First-principles data

Zr3N4 (space group Cmmm, no. 65), (201)-oriented surface by r2SCAN => surface energy 0.9 J/m2
Cd5Ga2Sb2S5 (space group Imm2), (172) surface by r2SCAN+rVV10 => surface energy 0.6 J/m2
SrCaSn2O6 (space group Pmc21), (001) surface by r2SCAN => surface energy 1.4 J/m2
ScGeO (space group P4/nmm), (101) surface by PBEsol => surface energy 0.9 J/m2
Ni2CaSi2 (space group I4/mmm, no. 139), (103)-oriented surface, nonmagnetic calculation by r2SCAN => surface energy 1.3 J/m2
CsTlZrTe2Se (space group P21/c), (110) surface by r2SCAN => surface energy 0.1 J/m2
γ-In2Se3, (10-10)-oriented surface by r2SCAN+rVV10 => surface energy 0.5 J/m2
ZnP2N4 (space group R-3, no. 148), (10-10)-oriented surface by r2SCAN => surface energy 2.1 J/m2